Calculated properties

With r2SCAN+rVV10, we obtain for C11H8Cl2N2OS (P-1) a ΔE(VB1–VB2) of 0.06 eV. With r2SCAN meta-GGA, we obtain for ZnCa3O4 (P4/mmm) a ΔE(VB1–VB2) of 0.02 eV. With r2SCAN meta-GGA, we obtain for Bi6MgO20As4 (P-1) a ΔE(VB1–VB2) of 0.02 eV. Calculations on aleksite (Bi2PbTe2S2) with r2SCAN+rVV10 yield a ΔE(VB1–VB2) of 0.70 eV. With r2SCAN+rVV10, we obtain for Zn2Fr2S3 (C2/m) a ΔE(VB1–VB2) of 0.38 eV. Calculations on C14H18O12S2Zn (P-1) with r2SCAN+rVV10 yield a ΔE(VB1–VB2) of 0.20 eV. With r2SCAN meta-GGA, we obtain for Mo2ZnO7 (P21) a ΔE(VB1–VB2) of 0.00 eV. With r2SCAN meta-GGA, we obtain for AlHoF6 (Fm-3m) a ΔE(VB1–VB2) of 0.00 eV.